Calculated properties

| Formula | Space group | Theory | Remark | D(E) averaged from about 0.4 eV below to about 0.4 eV above EF [states/eV per atom] |
|---|---|---|---|---|
| Hg₃Mg₄O₇ | R3̄m | DFT-PBE | doubtful | 0.064 |